First-principles data

formula & space group & method & result \\
\hline
Pt$_6$Cu$_2$In & #136 & r2SCAN & zz component of the Cu electric-field-gradient tensor in its principal axis system -1.50 ×10²¹ V/m²; asymmetry parameter η of the Cu EFG tensor 0.12; Cu quadrupolar coupling magnitude 8.00 MHz; Cu NQR frequency ν$_{NQR}$ (highest line) 4.01 MHz; zz component of the In electric-field-gradient tensor in its principal axis system -6.74 ×10²¹ V/m²; asymmetry parameter η of the In EFG tensor 0.05 \\
NaAg$_2$AuCl$_8$ & #10 & HSE06 & highest Ag on-site moment magnitude within atom-centered spheres 0.41 Bohr magnetons; highest Cl on-site moment magnitude within atom-centered spheres 0.27 Bohr magnetons \\
TiV$_2$Pt & #40 & r2SCAN & net spin moment 0.00 Bohr magnetons per atom \\
KSrCrF$_6$ & #163 & r²SCAN+U & zz component of the F electric-field-gradient tensor in its principal axis system 7.49 ×10²¹ V/m²; asymmetry parameter η of the F EFG tensor 0.19 \\
Ni5Si3 & Cmmm & r2SCAN & interband ε$_2$ at 0.5 eV 35; interband ε$_2$ at 0.75 eV 18; interband ε$_2$ at 1 eV 15; interband ε$_2$ at 1.25 eV 15; interband ε$_2$ at 1.5 eV 14; interband ε$_2$ at 2 eV 17 \\
Y$_2$ZrGaN & #123 & r2SCAN & interband ε$_2$ at 0.5 eV 13; interband ε$_2$ at 0.75 eV 13; interband ε$_2$ at 1 eV 10; interband ε$_2$ at 1.25 eV 16; interband ε$_2$ at 1.5 eV 20; interband ε$_2$ at 2 eV 23 \\
MnZr$_6$Cl$_{15}$ & #229 & r²SCAN+rVV10 & D(E$_F$) 0.048 per eV per atom \\
Pd6In3Ga & P21/m & r2SCAN & average partial charge on palladium by Bader partitioning -0.45 e; average partial charge on indium by Bader partitioning 0.69 e; average partial charge on gallium by Bader partitioning 0.60 e \\
K2Au2ThSe4 & C2/m & r²SCAN+rVV10 & convex hull distance ΔE$_{hull}$ 62 meV per atom; E$_{coh}$ 4.15 eV per atom; volumetric mass density 7.06 g cm⁻³; formation energy E$_f$ calculated with spin–orbit coupling (SOC) -1.187 eV per atom \\
Na$_2$BeSiSe$_4$ & #82 & r2SCAN & average electron effective mass 0.55 m_0 \\
Y$_3$Sc$_2$Ge$_3$ & #193 & r2SCAN & modulus of rigidity (G) 60.8 GPa; Young's modulus of elasticity 146 GPa; Poisson's ratio σ 0.20; volumetric mass density 5.19 g cm⁻³; bulk modulus B 79.5 GPa; A$_U$ 0.11 \\
ScMgZn17 & R3m & r2SCAN & ω$_p$ 4.23 eV; r.m.s. Fermi speed 6.71 ×10⁵ m/s; product of resistivity and mean free path 19.4 ×10⁻¹⁶ Ω m²; lowest plasma frequency ω$_p$ 4.23 eV; highest plasma frequency ω$_p$ in any direction 4.24 eV; ρλ product along the best axis 19.4 ×10⁻¹⁶ Ω m² \\
NaPbYF6 & P42nm & r2SCAN & conduction-band density-of-states effective mass 4.0 m_0; effective conduction band density of states (300 K) 2e+20 cm^-3; gap to the next-higher conduction band 0.00 eV; hole effective mass 3.3 m_0; hole DOS mass m$_{dh}$ 12 m_0; effective density of states in the valence band at 300 K 1e+21 cm^-3 \\
Ba3Ru2OsO9 & R-3m & r2SCAN & Ba 5p electron count per atom (filled states) 5.9; centroid of the occupied Ba 5p PDOS (E$_F$ = 0) -12.90 eV; Ru 4d electron count per atom (filled states) 6.1; centroid of the occupied Ru 4d PDOS (E$_F$ = 0) -3.77 eV; Os 5d electron count per atom (filled states) 5.4; centroid of the occupied Os 5d PDOS (E$_F$ = 0) -5.42 eV \\
CaHfAu$_2$ & #123 & r2SCAN & real part of the dielectric function at 633 nm -1.5; dielectric loss factor ε″ at 633 nm wavelength 12 \\
MgAg$_4$Zn$_4$ & #139 & r2SCAN & Ag 4d electron count per atom (filled states) 9.9; centroid of the occupied Ag 4d PDOS (E$_F$ = 0) -5.36 eV; Zn 3d electron count per atom (filled states) 10; centroid of the occupied Zn 3d PDOS (E$_F$ = 0) -7.77 eV \\